Simulation summary

When an In atom (bonded to 5 O at 2.04 to 2.27 Å) in InGaZnO4 (amorphous, low density, 4.75 g/cm³) (pristine, quenched model 3) is calculated with r2SCAN with semicore states (remark: such values missed their lab check, which had only other elements; a learned potential made the glass), the quadrupole coupling constant C_Q of ¹¹⁵In is -139 MHz.